Simulation summary

## Al2GaN4Sc (space group Pm)
PBEsol results
lattice constant a: 5.099 Å
b: 3.222 Å
length of lattice vector c: 5.631 Å

## AlVO4 (space group P63mc)
PBE results
lattice constant a: 5.672 Å
length of lattice vector c: 9.250 Å